- LaF3 bulk in P-3c1, etch reaction LaF3(s) + 2 NH3(g) → LaF(NH2)2(g) + 2 HF(g): ωB97M-V//r2SCAN+rVV10 (remark: only r2SCAN+rVV10 has a lab check's verdict) overall reaction energy, normalized per atom removed 7.81 eV
- reaction Al(C2H5)2(EtCp)* → Al(C2H5)2* + (EtCp)* on Al-terminated RuAl(100): RPBE//rev-vdW-DF2 (remark: an adsorbate's ring lies on the surface, and has nearly left its metal; no saddle, and the path may rise further) energy barrier of the proposed pathway from the adsorbed reactant 0.00 eV
- SiO2 on Si0.75Ge0.25(001) strained to the silicon lattice, Si dangling bond (backed by two Si and one Ge, a centre of the Pb family) with added H near the interface, 0.9 Å into the Si0.75Ge0.25 from interface 1: r2SCAN (remark: one site in one model; a lower structure may be missing; the same calculation in HSE06 missed its lab check) H binding energy, EF at the valence band top of Si0.75Ge0.25, reference interstitial H 8.3 Å into Si0.75Ge0.25, positive when bound 2.39 eV, Eb (positive = bound) vs. H_i at 8.3 Å depth in Si0.75Ge0.25, EF = (EV + EC)/2 of Si0.75Ge0.25 2.60 eV, binding energy (positive if bound) relative to interstitial H 8.3 Å into the Si0.75Ge0.25, Fermi level at the CBM of Si0.75Ge0.25 2.08 eV
- tantalum-doped R3m InGaZnO4 with a dopant concentration of 1.4×10²¹ cm⁻³ (11.1% of the zinc sites), crystal with Ga and Zn in separate layers, periodic array of neutral dopants, at the undoped r2SCAN lattice, site symmetry m, no spin-orbit coupling: HSE06 on r2SCAN geometries (remark: not checked against measurements; another form is close in energy, and other methods may prefer it; unreliable, as the coarse k-mesh may polarize the carriers falsely) valence-band-edge spin splitting ΔEv (minority − majority) 0.003 eV, minority-minus-majority spin splitting of the conduction band minimum (CBM) 0.030 eV
- amorphous In-Ga-Zn oxide (In:Ga:Zn = 1:3:6), In atom (bonded to 5 O; 3.56 Å from the defect) at interstitial H (charge +1; as a hydroxyl; nearest metals Zn at 2.5 Å, Zn at 2.5 Å, Zn at 2.6 Å, Ga at 3.1 Å and In at 3.6 Å): r2SCAN (remark: not checked against measurements; a learned potential made the glass; includes a lasting rearrangement of the glass; without the cell's charged background, about 0.2 eV higher per unit of positive charge; with the core hole its sign may differ) In 1s binding energy shift without final-state effects, relative to the In average in the defect-free film -0.19 eV, initial-state In 1s core-level binding energy shift relative to the same atom in the defect-free structure 0.04 eV
- periclase (MgO), Ti–Na defect pair (TiMg–NaMg), charge -1, spin 1, about C2v symmetry, nucleus: O with 5 Mg at 2.07 to 2.13 Å and 1 Ti at 2.17 Å, 2.17 Å from the atom with the most spin, mean of 2 alike: PBEsol on HSE06 geometries (remark: the sign means little, as η is near 1) ¹⁷O quadrupole coupling constant -0.40 MHz
- complex of Al(N(CH3)2)2(PH2) with HN(CH3)2 formed in the gas-phase protolysis of Al(N(CH3)2)3 by PH3, singlet: ωB97X-D3(BJ) H-N internuclear distance for the bond formed in going from reactants to products 1.02 Å, H–N Mayer BO (bond made in the reaction) 0.94
- pristine NiSi(010) in the Pnma setting with b as the smallest lattice parameter, surface Si atom (bonded to 4 Ni and Si, and to O of the adsorbate; level with the adsorbate-free surface's top heavy atom) beside intact adsorbed dicobalt hexacarbonyl tert-butylacetylene, coverage 0.44 per nm²: r2SCAN ΔSCF on r2SCAN+rVV10 geometries (remark: its lab check passed, but had no case like this; the thin slab distorts; the surface is metastable, as it has a lower form; partly dissociated, with a bond stretched by over 18%; a bond of the surface opens) Si 2p3/2 binding energy (referenced to the Fermi level, calibrated to one measured line) 99.92 eV, Si 2p3/2 binding energy shift relative to the substrate peak 0.36 eV, Si 2p3/2 XPS shift due to initial-state effects, measured from the substrate's own peak 0.26 eV, core-hole screening contribution to the Si 2p3/2 BE shift relative to the substrate signal 0.10 eV
- cubic Y2O3, vacancy on the Y sublattice (VY), on the Y site with 6 O neighbours at a mean 2.28 Å, net spin 1 μB at charge -2 and 0 μB at charge -3: HISS (remark: one charge is never the lowest (negative U); the host also self-traps holes; from an extrapolated curve; such barriers missed their lab check, and real ones can be far lower) classical hole capture barrier at charge -3 from the configuration coordinate diagram 0.14 eV
- initially bare Ru(0001), after adding 15.9 O per nm², one impact of a neutral 25 eV Ar atom, incident along the normal, on a line that passes 0.79 Å from O 1.2 Å above the top and 0.77 Å from Ru at the top, slab at 0 K, depths below the host's highest atom, negative above it: r2SCAN molecular dynamics (remark: one trajectory, not a mean) distance from the projectile to the nearest atom at 1.2 fs 3.32 Å, distance from the projectile to the nearest atom at 7.1 fs 2.69 Å, distance from the projectile to the nearest atom at 13 fs 2.10 Å, distance from the projectile to the nearest atom at 20.3 fs 1.62 Å, distance from the projectile to the nearest atom at 31.1 fs 1.91 Å, distance from the projectile to the nearest atom at 34.9 fs 1.85 Å
- zinc-blende SiC, Mo interstitial (Mo(i)), in the lowest form on its migration path: r2SCAN (remark: not checked against measurements) elastic dipole P at charge 0, with Pij = P δij (positive for expansion of the host) 27.0 eV
- gas-phase ion-pair formation e⁻ + MoO2(NH2)(iPr-amd) → MoO(NH2)(iPr-amd)⁺ + O⁻ + e⁻, iPr-amd: N,N'-diisopropylacetamidinato: ωB97M-V//ωB97X-D3(BJ) (remark: not checked against measurements) minimum energy thermochemically required for the reaction at 0 K 9.99 eV
- Hf(OSiH3)2(OH)-OSiH3 + OH⁻ reaction in water (Hf–O bond breaking, Hf silicate cluster model), 3 further explicit waters, etchant at 1 mol/L, hydrolysis: B3LYP-D4/C-PCM (remark: this method missed its lab check; the metal has fewer neighbors than in many solids, so may react far more easily than its film; the metal may hold too few waters; ωB97M-V's barriers on metals are below measured ones; forms with a further bridge, which can be much lower, were left out) Gibbs free energy rise ΔG (25 °C, between the two barrier-defining points of ωB97M-V) 46.5 kJ mol⁻¹
- oxidation of the Ge–Si bond in the SiGe cluster model GeH2(OH)-SiH3 by H2SO5 in aqueous solution, 3 further explicit waters, etchant at 1 mol/L, its parts already together, an alternative to the lowest path found, one-step oxidation: ωB97M-V/SMD//B3LYP-D4 (remark: this method missed its lab check; ωB97M-V's barriers for Ge and SiGe are far above those from measured etch rates) maximum Gibbs energy rise from the reactants or any minimum to a later transition state at 25 °C 85.0 kJ mol⁻¹
- MgAl2O4 spinel in Fd-3m, no. 227, P interstitial (P(i)): r2SCAN with HSE06 band edges (remark: a lower state may be missing; the guest may have taken a host atom's site; not converged with the cell's size; the host's gap may be too narrow) charge-state transition level (-/3-) referenced to the VBM 5.67 eV, charge-state transition level (-/3-) under the CBM 1.51 eV
- reaction Al(dmap)(CH3)2* → Al(CH3)2* + dmap* on Ni(111), dmap: 1-dimethylamino-2-propoxide: rev-vdW-DF2 (remark: this method missed its lab check; only an estimate, as no saddle converged; further bonds break past the saddle) apparent activation energy relative to the gas-phase reactant -0.12 eV